Simulation summary

DFT-PBEsol predicts that interstitial F (F_{i}) diffusion in monoclinic hafnia (P21/c, monoclinic) (path: the lowest for long-range travel within one plane, charge -1) (remark: not checked against measurements) has a migration barrier E_m of 1.51 eV, a migration volume (positive if pressure raises the barrier) of 11.7 Å^3, a strain derivative of the migration barrier for biaxial strain in the (001) plane (tensile positive) of -138 meV/% and a slope of the hopping barrier versus tensile strain for uniaxial loading along [100] of -99 meV/%. DFT-PBEsol gives the band of the Si-O stretch of OH bonded to Hf and Si (mixed with the motion of the slab's own bonds; one mode per cell) at the reacting site before the step O-HfCl3* + N2H4 → O-HfCl2(NHNH2)* + HCl (earlier: HfCl4 binds at O-H and loses Cl as HCl) on hydroxylated α-cristobalite SiO2(101) (single silanols, 4.9 OH/nm²) (cell covering 1.6 square nanometres) (remark: such values missed their lab check in r2SCAN+rVV10; less sure, as it couples to atoms that were held) a band position (harmonic approximation) of 810 cm^-1. DD-PBE0 on HSE06 geometries gives a vacancy of N in Si2N2O (Cmc21) (charge +2, spin 1/2, about C1 symmetry) (remark: this charge is never the stable one) a total spin-up minus spin-down population of the N atoms of 0.23 electrons, a total spin-up minus spin-down population of the O atoms of 0.09 electrons and a total spin-up minus spin-down population of the Si atoms of 0.68 electrons. HSE06 on r2SCAN+rVV10 geometries gives an unsupported 2-cation-layer (010) slab cleaved from ferroelectric o-Hf0.5Zr0.5O2 (Pca21) (polar axis c, Hf and Zr in alternate planes, in-plane lattice relaxed, with areas as cut, bare) (remark: not checked against measurements; the film left that phase as it relaxed, and what it became depends on the search) a surface excess energy per unit area relative to the parent crystal, averaged over both sides of 1.542 J m⁻², a total energy relative to the bulk m-phase (P21/c) of 1344.7 meV per cation and an unsigned vacuum potential jump ΔV_vac between opposite faces of 0.00 eV. B3LYP-D4/C-PCM predicts that the second transition state in the aqueous cleavage of the Zr-N bond of ZrF3-NHZr(OH)3 (a cluster model of the oxidised surface of a nitride of Zr) by HF2⁻ (3 further explicit waters, etchant at 1 mol/L, a path on which the metal first binds the new group; at this point: Zr-F forms) has a Zr–N distance to the leaving group of 2.188 Å, an imag. freq. (abs. value) of 109 cm^-1, a Zr-F distance (forming bond) of 3.462 Å and an angle between the forming bond and the leaving-group bond of 67 °. transition-state theory on r2SCAN+rVV10 predicts that the etch step *WOF2 + *F → WOF3(g) (the W is an adatom, and takes F from the terrace) on W(110) with 8.0 F/nm² on the terrace (simulation cell with a 1.13 nm² cross-section parallel to the surface) (remark: not checked against measurements; a higher saddle may lie on the way; the products lie above the transition state; the saddle may be that of another motion) has a log10 of the rate coefficient for barrier crossing in s⁻¹ at 25 °C of 1.5, a log10 of the rate coefficient for barrier crossing in s⁻¹ at 250 °C of 6.7 and a log10 of the rate coefficient for barrier crossing in s⁻¹ at 600 °C of 9.5. r2SCAN+rVV10 gives the reaction SiHCl3(g) → SiHCl2* + Cl* (dissociative adsorption) at two neighbouring top atoms (bare C and bare C) on otherwise H-covered 4H-SiC(000-1) (0.98 nm² cell) (remark: its electronic state is in doubt) a transition-state interatomic distance of the Si–C bond made in the reaction of 2.56 Å, a transition-state interatomic distance of the Cl–C bond made in the reaction of 2.70 Å, a TS bond length of the Si–Cl bond that is cleaved of 2.09 Å and a lower limit of the transition-state imaginary frequency of 335 cm^-1. B2GP-PLYP-D3(BJ)//ωB97X-D3(BJ) predicts that the gas-phase dissociation SiCl3(OSiMe3) → SiCl3 + OSiMe3 (remark: not checked against measurements) has a bond dissociation energy (BDE) at 0 K of 5.94 eV. HSE06//r2SCAN+rVV10 gives the reaction 1/2 F2(g) → F(surface) on initially clean AlN(10-10) after adsorption of 2.2 F atoms per nm² (simulation cell with a 0.93 nm² cross-section parallel to the surface) (remark: not checked against measurements) an average reaction energy from zero to this coverage of -3.86 eV. optB88-vdW//rev-vdW-DF2 predicts that the reaction CH3CH2CH3* → CH3CH2CH2* + H* on Si-terminated hexagonal MoSi2(10-11) (remark: the same calculation in rev-vdW-DF2 missed its lab check) has an activation energy from the adsorbed reactant of 1.54 eV and a TS energy vs. gas-phase reactant of 1.13 eV. DFT (r2SCAN) predicts that an H atom (neighbours Ga at 1.55 Å (which has 3 O), Zn at 1.98 Å (3 O); nearest O at 2.44 and 2.56 Å; H at 2.29 Å) at an O vacancy holding two H (charge 0; as two H on metals; the missing O was bonded to 2 Ga and 2 Zn; nearest metals Zn at 1.8 Å, Ga at 2.0 Å, Ga at 2.1 Å, Zn at 2.3 Å and Ga at 3.3 Å) in Ga-Zn-O in the amorphous phase (Ga:Zn at. ratio 5:1) (remark: such values missed their lab check, which had only other elements; a learned potential made the glass) has a quadrupolar coupling C_Q(²H) of 0.087 MHz and an electric field gradient asymmetry parameter of 0.07. r2SCAN+rVV10 predicts that the reaction O-H* + Ru(EtCp)(NC4H4) → O-Ru(EtCp)* + pyrrole (Ru(EtCp)(NC4H4) = (ethylcyclopentadienyl)(pyrrolyl)ruthenium) on TiN(111) with θ(O) = 1 at the next N sites and θ(H) = 1/3 on top of the O (cell footprint 0.93 nm²) (remark: an unconfirmed saddle) has a q_Bader of the reacting O atom at the transition state of -1.29 e, a q_Bader of the reacting H atom at the transition state of 0.49 e, a q_Bader of the reacting Ru atom at the transition state of 0.78 e and a q_Bader of the reacting N atom at the transition state of -1.31 e.